First-principles data

Task: estimate the MACE-MPA-0+D3(BJ) (machine-learned potential) result for Ag4Zn2Si2S7O (P1).
Answer: bulk modulus K 55 GPa

Task: estimate the GGA-PBEsol result for ScInSi2O7 (C2).
Answer: bulk modulus K 164 GPa

Task: estimate the MACE-MPA-0 (machine-learned potential) result for Mg6S2Se3Te (Pm).
Answer: bulk modulus K 48 GPa

Experimentally, CsCl (Pm-3m) has a bulk modulus of 17.3 GPa (CsCl structure, 300 K).
Task: estimate the GGA-PBE result for B2 CsCl.
Answer: bulk modulus K 14 GPa

Q: What does PET-OMat-S+D3(BJ) (machine-learned potential) give for BiSbSTe2 (R3m)?
A: The bulk modulus K is 38 GPa.

Task: estimate the MACE-MPA-0+D3(BJ) (machine-learned potential) result for the indium gallium selenide In3GaSe4 (Pm).
Answer: bulk modulus K 29 GPa

Q: What does SevenNet-0 (machine-learned potential) give for Al4SbAs3 (P-43m)?
A: The bulk modulus K is 61 GPa.

Q: What does GGA-PBEsol give for the magnesium zinc oxide MgZnO2 (P-4m2)?
A: The bulk modulus K is 133 GPa.

Q: What does GGA-PBE give for SiGe3N4O2 (P1)?
A: The bulk modulus K is 91 GPa.

Task: estimate the MACE-MPA-0 (machine-learned potential) result for the yttrium tantalum oxide YTaO4 (C2/m).
Answer: bulk modulus K 143 GPa

Task: estimate the PET-OMat-S (machine-learned potential) result for Pb4SSe2Te (Pmmm).
Answer: bulk modulus K 44 GPa

Q: What does Stillinger-Weber (force field) give for Cd3HgSTe2Se (Cm)?
A: The bulk modulus K is 48 GPa.

Task: estimate the GGA-PBEsol result for La2ScInO6 (P21/c).
Answer: bulk modulus K 161 GPa

Q: What does GGA-PBE give for HfNF (Pmn21)?
A: The bulk modulus K is 127 GPa.

Task: estimate the GFN1-xTB (tight binding) result for Bi8TeSe5 (P2/m).
Answer: bulk modulus K 75 GPa

Q: What does MACE-MPA-0 (machine-learned potential) give for the aluminum tantalum niobium oxide Al2TaNbO8 (Cm)?
A: The bulk modulus K is 167 GPa.